crystal	space group	system	functional	remark	largest atomic spin magnetic moment [μ_B]
MnNi3Se6	R-3	-	HSE06	doubtful	3.711
Co2IrNiTi8	I4/mmm	-	PBEsol	doubtful	0.323
NiO4Te	Imma	-	PBEsol	not the ground state	1.528
P2S6V	R3	2D sheet, 2 layers	LDA	-	1.085
SY	-	(001)-cut slab, about 11 Å thick, with Gd for the outermost Y	HSE12s	-	6.970
O3ScSm	Pnma	(100) slab, 8.6 Å film	HLE16	-	5.632
M-type GdO4Ta	C2/c	-	TASK	-	6.750
F6Fr3Ir	Fm-3m	neutral O at an interstitial site (O_{i}), 30-atom cell	r2SCAN	doubtful: differences from other cells or methods may come from unequal k-meshes, smearings or other settings	1.010